DFT results

Calculations on a neutral F monovacancy in AgCu₂BiF₈ in I422, tetragonal (24-atom cell) with HSE06 yield a calculated gap between filled and empty levels of 1.450 eV, a net spin moment of the cell of 3 μB and a largest spin moment on one atom of 0.827 μB. Calculations on H4FeNBr3 in P63 with HSE06 yield a calculated gap between filled and empty levels of 2.856 eV and a largest spin moment on one atom of 3.620 μB.